First-principles data

* InGaZnO4 (R3m) containing 1.4×10²¹ cm⁻³ of I_O defects (2.78% of O sites), Ga and Zn in different layers, q = 0 dopant with periodic images, nearest neighbors 1 Ga and 3 Zn, r2SCAN lattice of the undoped host, no SOC: HSE06 on r²SCAN geometries (remark: not checked against measurements; the valence band edge is ill-defined) computed mean energy of the I p level in the gap above the valence band edge 0.20 eV, computed lower bound of the I p defect band in the gap, referenced to the VB edge 0.07 eV, computed top of the I p level in the gap, above the valence band edge 0.29 eV, occupancy f of the I-p gap level 100 %, I p gap level, fraction on I 36 %